Calculated properties

| formula | symmetry | case | functional | result |
|---|---|---|---|---|
| alpha-germanium selenide | - | (100) plane strained biaxially by -1% | rev-vdW-DF2 | maximum first-shell bond length around germanium 2.603 Å; strain perpendicular to the (100) plane 0.312 % |
| ordered GeS$_{0.5}$Te$_{0.5}$ | Pm | (001) plane strained biaxially by +1% | DFT (PBEsol) | maximum first-shell bond length around germanium 2.545 Å; strain perpendicular to the (001) plane -0.077 % |
| thortveitite-type indium germanate | - | (001) plane strained biaxially by +3% | DFT (PBEsol) | maximum first-shell bond length around germanium 1.769 Å; strain perpendicular to the (001) plane -3.253 % |
| GeSi$_{2}$O$_{6}$ | C222 | -1% [001] uniaxial strain | r2SCAN meta-GGA | maximum first-shell bond length around germanium 1.726 Å; average lateral strain 0.446 % |